otherwise clean GaN(10-10), one Si in the nearest like top site (not bonded to the site), reaction NH3(g) + CH3* → NH2* + CH4(g) (exchange with a surface group; the molecule's H atom bonds to the surface group's C atom, and the rest of the molecule stays on the surface) at a surface Ga atom, H adsorbed on a neighbouring N atom, 1.32 nm² slab cell
functional: HSE06-D3(BJ)//r²SCAN+rVV10
remark: not checked against measurements; a barrierless path may exist; its electronic state is in doubt
ΔE‡ (from the adsorbed state): 1.13 eV
apparent activation energy (TS relative to the separated reactants): -0.84 eV
reverse barrier height with respect to the products in their adsorbed state: 0.47 eV

intermediate of the gas-phase reaction Hf(N(CH3)2)3Cp + Si(NH2)4 → Hf(N(CH3)2)2(NH2)Cp + Si(NH2)3(N(CH3)2), singlet, with both the old and the new bonds; second reactant: a molecular model of an amino group; surface modeled: silicon nitride
functional: PW6B95-D3(BJ)//ωB97X-D3(BJ)
remark: not checked against measurements
relative enthalpy ΔH at 298 K (isolated reactants taken as zero): -57.5 kJ mol⁻¹

diamond cubic Si, substitutional Zn impurity neighboring a substitutional Zn impurity, total magnetic moment 2 μB for q = 0 and 1 μB for q = -1
functional: DD-r²SCAN
remark: the spin is unsure
mass-weighted displacement ΔQ between charge states 0 and -1: 0.94 amu^½ Å
ΔR$_{max}$ between charge states 0 and -1: 0.05 angstrom

cleavage of SiH$_3$N(CH$_3$)$_2$* into SiH$_2$N(CH$_3$)$_2$* + H* on a TaSi$_2$(10-12) slab terminated by Si and pre-covered by 7.9 CH$_3$ per nm², supercell area of 1.53 nm²
functional: RPBE//rev-vdW-DF2
remark: the surface itself rearranges; an adsorbed state may be short-lived; it may split as it lands; the layer has a lower arrangement that the search missed; the reactant is unbound in this method, so this means little
intrinsic activation energy of the surface step, from the adsorbed reactant: 2.17 eV

polar-face SiO$_2$/4H-SiC interface model 4, regular C-C bond with added NH (charge 0; 0.1 Å into the 4H-SiC from the interface at the Si face (0001) of 4H-SiC; nearest its centre are N at 0.9 Å, C at 0.9 Å and H at 1.2 Å) in a stack
functional: PBEsol on HSE06 geometries
remark: atoms' shifts narrowly missed their lab check; one small model of the interface; a bond of the stack has broken; the named bond stays whole, and another breaks
defect-induced C 1s core-level binding-energy shift without final-state effects, for an individual atom 0.9 Å from the defect centre: 0.94 eV
defect-induced C 1s core-level binding-energy shift without final-state effects, for an individual atom 1.5 Å from the defect centre: -0.09 eV
defect-induced C 1s core-level binding-energy shift without final-state effects, for an individual atom 2.2 Å from the defect centre: -0.08 eV
defect-induced C 1s core-level binding-energy shift without final-state effects, for an individual atom 2.3 Å from the defect centre: -0.08 eV
defect-induced Si 2p core-level binding-energy shift without final-state effects, for an individual atom 2.5 Å from the defect centre: 0.05 eV
defect-induced Si 2p core-level binding-energy shift without final-state effects, for an individual atom 2.6 Å from the defect centre: -0.01 eV

zinc-blende GaAs, Te substitutional on As neighboring a N substitutional on As, charge +1, Cs symmetry, local vibrational mode: the highest of 3, mainly a stretch of Ga-N
functional: RPBE at r²SCAN's lattice
harmonic frequency calculated in the 64-atom host supercell with one k-point: 480 cm-1

a bilayer of boron phosphide on MoSSe (S-Mo-Se from the bottom) sliding from AbA Bc to AbA Ca stacking, sites lettered from the bottom, anions in capitals, strained to a common lattice
functional: r²SCAN+rVV10
remark: not checked against measurements
a: 3.216 angstrom
ε$_{biax}$ of the MoSSe (S-Mo-Se from the bottom) layer: -0.62 %
magnitude of the vacuum-level difference across a freestanding MoSSe layer on this lattice: 0.747 V
biaxial strain of the boron phosphide layer: 0.53 %
interlayer binding energy (in AbA Bc stacking): 20.24 meV/Å²

wurtzite-structure CdSe (P6₃mc) with an Al concentration of 1.1×10²¹ cm⁻³, i.e. 6.25% of the Cd replaced, regular array of uncharged dopant atoms, r2SCAN+rVV10-optimized cell of the undoped host, spin-orbit effects omitted
functional: DFT-r2SCAN
remark: not checked against measurements
cell volume times rms matrix element of the dopant potential between conduction states separated by 0.45 Å⁻¹ and lying 0.98 eV from the band edge: 88 eV Å³

Sr-doped polar orthorhombic (Pca2_1) HfO$_2$ with Sr on 3.12% of cation sites, compensating vacancies on 1.56% and uncompensated vacancies on 1.56% of the O sites, zero stress, single Hf$_{31}$SrO$_{62}$ SQS, single domain, axis 1 ∥ long axis, axis 3 ∥ P (fluorite reference)
functional: DFT-HSE06
remark: not checked against measurements
piezoelectric strain coefficient d$_{33}$: -1.9 pm/V
piezoelectric strain coefficient d$_{31}$: -3.3 pm/V
piezoelectric strain coefficient d$_{32}$: -1.8 pm/V
piezoelectric strain coefficient d$_{15}$: -3.4 pm/V
piezoelectric strain coefficient d$_{24}$: 5.4 pm/V
effective d33,f of a film clamped by its substrate, along c: -3.36 pm/V

amorphous Al2O3 with 7.2 OH per nm², S atom (bonded to H and C, and to Al of the surface) of intact adsorbed HexSH, coverage 0.45 per nm²
functional: HSE06 ΔSCF on r²SCAN+rVV10 geometries
remark: its lab check passed, but had no case like this; one small patch, and a learned potential made the glass; the surface is metastable, as it has a lower form
E$_B$(S 2p3/2) (adsorbate-free surface E$_{vac}$ = 0, calibrated to one experimental line): 169.28 eV

polar orthorhombic (Pca21) Hf0.5Zr0.5O2, clamped to the polar phase's (011) plane at -1% biaxial strain, in its own lowest orientation, one quasi-random Hf16Zr16O64 cell
functional: DFT-r2SCAN
remark: not checked against measurements
smallest pseudocubic lattice constant: 5.052 angstrom
middle pseudocubic lattice parameter: 5.072 angstrom
longest pseudocubic lattice parameter: 5.214 angstrom

single silicon vacancy near the boundary between SiO$_2$ and (001) Si$_{0.75}$Ge$_{0.25}$ epitaxially strained to Si, 3.5 Å from interface 1 on the Si$_{0.75}$Ge$_{0.25}$ side, at a site with 1 Ge and 3 Si nearest neighbours
functional: HISS
remark: one site in one model; a nearby site is lower; a lower state of another sort isn't counted; includes a wider rearrangement of the stack; not converged with the cell's size; the same calculation in HSE06 missed its lab check
thermodynamic charge-state transition energy (0/-1) from the valence band top of Si$_{0.75}$Ge$_{0.25}$: 0.64 eV
thermodynamic charge-state transition energy (-1/-2) from the valence band top of Si$_{0.75}$Ge$_{0.25}$: 1.14 eV

amorphous In-Ga oxide (In:Ga = 3:1), O atom (bonded to 2 In and 1 Ga; to 3 In and 1 Ga without the defect; 2.62 Å from the defect) at an O vacancy (charge 0; the missing O was bonded to 3 In and 1 Ga; nearest metals In at 1.5 Å, In at 2.4 Å, Ga at 2.5 Å, In at 2.6 Å and In at 2.8 Å)
functional: DFT-r2SCAN
remark: such values missed their lab check; a learned potential made the glass; it may ionize in a larger cell; includes a lasting rearrangement of the glass; the sign means little, as η is near 1
C_Q(¹⁷O): -3.13 MHz
EFG asymmetry parameter η: 0.97

β-Si$_3$N$_4$(0001) surface with 6.0 NH$_2$/nm² and 6.0 NH/nm², reaction N-H* + N-SiHCl2* → (N)2SiHCl* + HCl (later ligand exchange; following N-H* + SiHCl3 → N-SiHCl2* + HCl; the grafted Si is bonded to one NH of the surface), 1.50 nm² supercell
functional: r²SCAN+rVV10
remark: this method missed its lab check on barriers; a higher saddle may lie on the way; the path ends above the lowest product, and the step's own rise may be far lower; the saddle covers only a later part of the step
E$_a$,overall incl. desorption (largest energy increase from any state to a later one): 1.88 eV

Au in Fm-3m, W on Au's site at the coherent twin boundary on (111)
functional: PBEsol on r²SCAN geometries
remark: not checked against measurements; this method finds another magnetic state
segregation energy at the site closest to the fault plane (negative = bound): 0.091 eV
segregation energy at the lowest-energy site near the fault (negative = bound): 0.051 eV

Si(110)–SiO$_2$ interface, Si atom (bonded to 3 Si at 2.35 to 2.39 Å and 1 As at 2.45 Å; bonded to the added As; 0.9 Å into the Si from the interface) at a Si dangling bond (backed by two O and one Si) with As in place of the Si (charge 0; 1.5 Å into the amorphous SiO2 from the interface) in a stack
functional: PBEsol ΔSCF on HSE06 geometries
remark: atoms' shifts narrowly missed their lab check; one small model of the interface; the frozen core made Si's shifts 12% too large in test molecules
Si 2p BE shift vs. the same atom without the defect: 0.11 eV
Si 2p chemical shift due to initial-state effects, relative to the same atom in the defect-free system: 0.20 eV
core-hole screening contribution to the Si 2p shift with respect to the same atom in the absence of the defect: -0.09 eV

[Sn(H$_2$PO$_4$)$_2$(H$_2$O)](aq), trigonal pyramidal, singlet, ligand bound by 2 phosphoryl O, protonated at phosphoryl O ×4; ligand, in any protonation state: phosphate
functional: B3LYP-D4/C-PCM with 12 explicit outer waters
mean length of the Sn–O bonds to the ligand's phosphoryl donors: 2.179 angstrom
mean Sn–O(H2O) bond length: 2.291 angstrom
number of H-bonds donated to outer-shell waters: 3
number of hydrogen bonds accepted from outer-sphere water molecules: 4

3C-SiC in F-43m, antisite C on the Si sublattice neighboring a B substitutional on Si, minimum-energy configuration at every charge state
functional: DFT-HSE06
remark: not checked against measurements
change in defect formation energy at -1.5% volumetric strain under hydrostatic deformation, charge state 0: -303 meV
change in defect formation energy at +1.5% volumetric strain under hydrostatic deformation, charge state 0: 289 meV
strain-induced change in formation energy of the defect in charge state 0, most favourable orientation, (001) biaxial strain of -2%: -601 meV
strain-induced change in formation energy of the defect in charge state 0, most favourable orientation, (001) biaxial strain of +2%: 409 meV
E$_{form}$(ε = -1%) − E$_{form}$(ε = 0), uniaxial σ ∥ [110], q = 0, lowest-energy orientation: -181 meV
E$_{form}$(ε = +1%) − E$_{form}$(ε = 0), uniaxial σ ∥ [110], q = 0, lowest-energy orientation: 63 meV

monoclinic Ga$_2$O$_3$, H interstitial defect neighboring a Li substitutional on Ga, Ga site in a shell of 4 O, mean radius 1.84 Å, charge states +2 and +1 with net moments of 1 μB and 2 μB respectively
functional: DFT-HSE06
remark: the same atoms are lower as another defect
mass-weighted displacement ΔQ between charge states +2 and +1: 3.95 amu^½ Å
ΔR$_{max}$ between charge states +2 and +1: 0.58 angstrom

HfZrO$_4$ in P-1, Ag substitutional on Zr, ordered alloy, elemental reference states for all atomic chemical potentials
functional: DFT-HSE06
remark: a hybrid suits this metal reservoir poorly; not checked against measurements
formation energy for E$_F$ in the middle of the band gap: 11.50 eV
lowest-formation-energy charge state at midgap: -2 e
energy of formation for net charge +1 with the electron chemical potential at the VBM: 12.21 eV
energy of formation for net charge -1 with the electron chemical potential at the VBM: 14.87 eV
energy of formation for net charge -2 with the electron chemical potential at the VBM: 16.95 eV
energy of formation for net charge -3 with the electron chemical potential at the VBM: 19.93 eV

rock-salt MgO, Cu substitutional on Mg, total magnetic moment 2 μB for q = +1 and 1 μB for q = 0
functional: HISS + one-dimensional multiphonon theory with HSE06 coupling
remark: other routes probably dominate; such values missed their lab check badly, and real capture can be far faster
hole-capture cross section of the 0 charge state at room temperature, direct multiphonon process: 1.2e-19 cm²

an O vacancy with 2 Al in place of 2 Hf beside it near the interface of amorphous HfO2 on amorphous SiO2, 1.2 Å into the amorphous HfO2 from interface 1
functional: DFT-HSE06
remark: one site in one model; a metastable level; a nearby site is lower; a lower state of another sort isn't counted; involves a charge at which the stack's own anions bond to each other; this method missed its lab check
ε(+2/+1) − E$_{VBM}$, a-HfO$_2$: 1.45 eV

2-atom manganese cluster supported on clean CoSi$_2$(111) with Si-Co-Si trilayer termination, most favorable adsorption geometry found, cluster unreacted with the surface
functional: RPBE
remark: the same calculation in r2SCAN+rVV10 missed its lab check
average adatom–adatom binding energy per atom of the cluster, isolated-adatom reference (positive = attractive): -0.66 eV
energy to remove one atom from the cluster as an isolated adatom: -1.32 eV
binding energy per atom relative to free atoms (positive = bound): 3.27 eV

substrate-free ZrO$_2$ film 6 cation layers thick, cut parallel to the (-111) plane of the monoclinic P21/c crystal, with 2 H2O taken up on each face, doped with 1 Ti for Zr per 44 Å² cell, dopants in the outermost cation layer
functional: LDA on r²SCAN+rVV10 geometries
remark: not checked against measurements
dopant solution energy (rutile TiO$_2$ consumed, monoclinic ZrO$_2$ formed): 0.187 eV per Ti

hydroxylated monoclinic HfO2(-111), with 2.3 terminal OH and 2.3 bridging OH per nm², C atom (bonded to 3 H and O; C-O 1.39 Å) of intact adsorbed Ti(OMe)4, coverage 0.76 per nm²
functional: r²SCAN ΔSCF on r²SCAN+rVV10 geometries
remark: its lab check passed, but had no case like this; a bond of the surface opens
E$_B$(C 1s) (adsorbate-free surface E$_{vac}$ = 0, calibrated to one experimental line): 292.65 eV

a shorted capacitor of monoclinic (P21/c) Hf0.5Zr0.5O2 (001) between O-ended RuO2(100) electrodes, 8 cation planes thick, ordered alloy, clamped to the polar phase's lattice, twofold axis a along the polar phase's long axis, rutile RuO2 strained to fit the film, abrupt single-domain model
functional: LDA on r²SCAN+rVV10 geometries
remark: not checked against measurements; an energy is sensitive to spin; the reference film became distorted at an interface
energy relative to the same capacitor with the film in the polar phase: 14 meV per formula unit
contribution of both interfaces and the field to the energy difference from the polar capacitor: 0.53 J/m^2

rutile SnO$_2$ in P4$_2$/mnm, Tc substitutional on Sn, charge +1, spin 1, about C2h symmetry, nucleus: Sn with 6 O at 2.05 to 2.14 Å, 3.73 Å from the atom with the most spin, mean of 4 alike
functional: r²SCAN on HSE06 geometries
remark: the isotropic part lacks core polarization
isotropic component of the tin-119 hyperfine tensor: -54.9 MHz
anisotropic ¹¹⁹Sn hyperfine coupling constant b (A∥ = a + 2b): -2.97 MHz

Al substituting for Mo at the coincidence interface of tetragonal MoSi$_2$(110) with TiN(001), A = 1.06 nm² per solute, coincidence lattice of 6:12 surface meshes, azimuthal rotation 1.7°, TiN strained by 2.7% and -3.8%
functional: DFT-r2SCAN
remark: this method missed its lab check; an idealized interface, with no sites tried inside the TiN; a lower, rearranged form isn't counted
ΔW$_{sep}$ per solute atom (Rice-Wang), solute on the MoSi$_2$ fracture surface, negative for embrittlement: -1.00 eV
ΔW$_{sep}$/A, solute on the MoSi$_2$ fracture surface: -0.15 J/m^2

a-In-Zn-O (cation ratio In:Zn = 1:2), O atom (bonded to 2 In and 2 Zn; 2.95 Å from the defect) at an O vacancy (charge +2; the missing O was bonded to 2 In and 2 Zn; nearest metals Zn at 2.2 Å, In at 2.5 Å, Zn at 2.6 Å, In at 2.6 Å and Zn at 3.3 Å)
functional: DFT-r2SCAN
remark: such values missed their lab check; a learned potential made the glass
C_Q(¹⁷O): -2.56 MHz
EFG asymmetry parameter η: 0.87

F-43m InP containing 6.1×10²⁰ cm⁻³ of Cl_P defects (3.12% of P sites), periodic array of neutral dopants, at the undoped r2SCAN+rVV10 lattice, site symmetry m, no spin-orbit coupling
functional: LAK on r²SCAN geometries
remark: not checked against measurements; the host is distorted throughout the cell
calculated mean in-gap impurity-band position ⟨E$_{IB}$⟩ − E$_{VBM}$: 0.32 eV
calculated lower edge of the in-gap impurity band relative to the VBM: 0.23 eV
calculated upper limit of the impurity-induced band of gap states above the valence band maximum (VBM): 0.36 eV
electron occupancy of the impurity band in the bandgap: 100 %
weight of the in-gap impurity states on the Cl site: 9 %
total projected weight of the in-gap impurity states on Cl's neighbors: 36 %

heavily carbon-doped AlP (F-43m, 1.5×10²¹ dopant atoms/cm³ on 6.25% of the aluminum sites), neutral dopants on a regular lattice, r2SCAN cell of the dopant-free crystal, SOC off
functional: LAK on r²SCAN geometries
remark: not checked against measurements; other states lie between the host-like edges
calculated doping-induced band gap change between the host-like band edges: -0.079 eV

monoclinic ZrO2 in P21/c, Al on Zr's site next to interstitial H, charge +1, spin 1/2, about C1 symmetry, nucleus: Al with 6 O at 1.88 to 2.17 Å, part of the defect, 2.95 Å from the atom with the most spin
functional: r²SCAN on HSE06 geometries
remark: a lower, rearranged state exists
²⁷Al C$_Q$: 6.60 MHz
Voronoi atomic spin population ρ: -0.003 electrons